DFT results

CaAlGeF [P4/nmm] by r²SCAN shifted to the HSE06 gap => refractive index at 589 nm (across c) 4.14, refractive index at 589 nm (along c) 3.26
AcSbS3 [P21/m] by r²SCAN+rVV10 shifted to the HSE06 gap => refractive index at 589 nm (at 3° from c) 2.71, refractive index at 589 nm (along b) 2.87, refractive index at 589 nm (nearly perpendicular to the bc plane) 3.12
BiHgTeI [P3m1] by r²SCAN+rVV10 shifted to the HSE06 gap => refractive index at 589 nm (across c) 4.14, refractive index at 589 nm (along c) 4.25
KPu2Br5 [Immm] by r²SCAN+rVV10 shifted to the HSE06 gap => refractive index at 589 nm (along a) 0.98, refractive index at 589 nm (along b) 2.18, refractive index at 589 nm (along c) 2.17
TlCrSnCl6 [P312] by r²SCAN+U+rVV10 shifted to the HSE06 gap => refractive index at 589 nm (across c) 2.11, refractive index at 589 nm (along c) 2.04
C6H18Cl4CoN2 [P-1] by r²SCAN+rVV10 shifted to the HSE06 gap => refractive index at 589 nm (nearly perpendicular to the ac plane) 1.57, refractive index at 589 nm (at 21° from a) 1.58, refractive index at 589 nm (at 23° from c) 1.59
C2H3CdCl2N3S [P21/c] by r²SCAN+rVV10 shifted to the HSE06 gap => refractive index at 589 nm (at 16° from a) 1.72, refractive index at 589 nm (at 42° from c) 1.93, refractive index at 589 nm (along b) 1.96
FrSm2CuS4 [Cmcm] by r²SCAN+rVV10 shifted to the HSE06 gap => refractive index at 589 nm (along a) 2.59, refractive index at 589 nm (along b) 2.46, refractive index at 589 nm (along c) 2.66
Gd3NiAlS7 [P63] by r²SCAN shifted to the HSE06 gap => refractive index at 589 nm (across c) 2.59, refractive index at 589 nm (along c) 2.64
CsKWS4 [P21/m] by r²SCAN+rVV10 shifted to the HSE06 gap => refractive index at 589 nm (at 3° from c) 2.31, refractive index at 589 nm (nearly perpendicular to the bc plane) 2.38, refractive index at 589 nm (along b) 2.39
Sr4N2S [Cmcm] by r²SCAN shifted to the HSE06 gap => refractive index at 589 nm (along a) 2.58, refractive index at 589 nm (along b) 2.77, refractive index at 589 nm (along c) 3.03
NaLiUBr6 [P-31c] by r²SCAN+U shifted to the HSE06 gap => refractive index at 589 nm (across c) 1.87, refractive index at 589 nm (along c) 1.84
RbClF6 [R-3] by r²SCAN shifted to the HSE06 gap => refractive index at 589 nm (across c) 1.84, refractive index at 589 nm (along c) 1.85
rhombohedral YOF [R-3m] by r²SCAN shifted to the HSE06 gap => refractive index at 589 nm (across c) 1.80, refractive index at 589 nm (along c) 1.77 [measured: YOF (orthorhombic): refractive index 1.76 (at 589 nm)]
Zn2NF [I-42d] by r²SCAN shifted to the HSE06 gap => refractive index at 589 nm (across c) 2.19, refractive index at 589 nm (along c) 2.13
KBaMoF6 [P-31c] by r²SCAN+U shifted to the HSE06 gap => refractive index at 589 nm (across c) 1.56, refractive index at 589 nm (along c) 1.53